HSE06 with spin–orbit coupling predicts that valence-band holes in Bi3ScO6 [P21/c] has a thermoelectric power (TEP) at 300 K with doping of 1e+18 per cubic centimetre of 608 uV/K, a thermoelectric power (TEP) at 300 K with doping of 1e+19 per cubic centimetre of 414 uV/K, a thermoelectric power (TEP) at 300 K with doping of 1e+20 per cubic centimetre of 243 uV/K and a thermoelectric power (TEP) at 300 K with doping of 1e+21 per cubic centimetre of 104 uV/K.